With DFT-r2SCAN, we obtain for an O vacancy with one H 3.1 Å away (charge 0; as H on metal; the missing O was bonded to 1 In, 1 Ga and 1 Zn; the metals nearest to the vacant site are In at 1.7 Å, Zn at 2.2 Å, Zn at 3.2 Å, In at 3.4 Å and Ga at 3.4 Å) in a-InGaZnO4 at a low density of 4.75 g/cm³ (remark: not checked against measurements; a learned potential made the glass; this form is never the stable one in HSE06) an overall ESR hyperfine broadening from In, Ga and H nuclei (standard deviation σ) of 568.4 mT, a root-mean-square width of the entire electron spin resonance spectrum arising from indium, gallium and hydrogen hyperfine interactions (neglecting the nucleus that broadens it most) of 14.6 mT and a spin participation ratio (as a fraction of a cell of about 170 atoms) of 0.025. With DFT-r2SCAN, we obtain for an O vacancy holding one H (charge 0; as H on metal; the missing O was bonded to 4 In; nearest metals In at 1.9 Å, In at 2.0 Å, In at 2.5 Å, In at 2.9 Å and In at 4.1 Å) in amorphous In-Ga-Zn oxide (In:Ga:Zn = 10:1:1) (remark: not checked against measurements; a learned potential made the glass; it may ionize in a larger cell; this form is never the stable one in HSE06) an overall ESR hyperfine broadening from In, Ga and H nuclei (standard deviation σ) of 258.0 mT, a root-mean-square width of the entire electron spin resonance spectrum arising from indium, gallium and hydrogen hyperfine interactions (neglecting the nucleus that broadens it most) of 182.0 mT and a spin participation ratio (as a fraction of a cell of about 180 atoms) of 0.060.